First-principles data

Gd8AgGa7O24 [P-1] was studied in r2SCAN, where its density equals 8.08 g/cm³, its energy above competing phases equals 59 meV/atom and its cohesive energy equals 5.86 eV/atom.
As1 B6 P5 [P31m] was studied in r2SCAN, where its density equals 3.40 g/cm³, its energy above competing phases equals 21 meV/atom and its cohesive energy equals 5.15 eV/atom.
LiMoIn26P26 [R3m] was studied in r2SCAN+rVV10, where its density equals 4.81 g/cm³, its energy above competing phases equals 87 meV/atom and its cohesive energy equals 3.41 eV/atom.
Within r2SCAN+U, Fe15 Gd1 In1 O48 Si15 [P1] is found to have a density of 4.24 g/cm³ and an energy above competing phases of 26 meV/atom.
Co3 Ga4 Mg9 O9 [P4/mmm] was studied in r2SCAN, where its density equals 5.29 g/cm³, its energy above competing phases equals 73 meV/atom, its cohesive energy equals 4.78 eV/atom and its states at Fermi level equals 0.06 per eV per atom.
Within r2SCAN, Hf1 Li1 O3 Rb1 [C2/c] is found to have a density of 5.89 g/cm³, an energy above competing phases of 57 meV/atom and a cohesive energy of 5.66 eV/atom.
Mg2 P4 Si1 Sn1 [Pc] was studied in r2SCAN+rVV10, where its density equals 2.91 g/cm³, its energy above competing phases equals 4 meV/atom and its cohesive energy equals 3.72 eV/atom.
Within r2SCAN, As1 Mg3 N1 [Imma] is found to have a density of 3.61 g/cm³, an energy above competing phases of -35 meV/atom and a cohesive energy of 3.45 eV/atom.
Within r2SCAN, Al6 In5 O18 Sc1 [Cm] is found to have a density of 5.06 g/cm³, an energy above competing phases of 39 meV/atom and a cohesive energy of 5.66 eV/atom.
K1 N3 Zr2 [P-3m1] was studied in r2SCAN, where its density equals 5.12 g/cm³ and its cohesive energy equals 5.98 eV/atom.
Ta4PtZn2 [P6/mmm] was studied in r2SCAN, where its density equals 15.39 g/cm³, its energy above competing phases equals 51 meV/atom, its cohesive energy equals 6.06 eV/atom and its states at Fermi level equals 0.65 per eV per atom.
Within r2SCAN, La2 N4 Sc1 Zr1 [P2/m] is found to have a density of 6.66 g/cm³, an energy above competing phases of 86 meV/atom, a cohesive energy of 6.32 eV/atom and a states at Fermi level of 0.17 per eV per atom.